{"formula": "bare Cu(111)", "case": "ordered monolayer of the thiol C7H8S (R-SH → RS* + ½ H2, R = benzyl), 5.21 molecules per nm², 2 per cell", "xc": "optB88-vdW on rev-vdW-DF2 geometries", "remark": "not checked against measurements; without the metal adatoms that real thiolates bind", "grafting energy per molecule from the vapour onto the ungrafted surface (favourable when negative) [eV]": -1.40}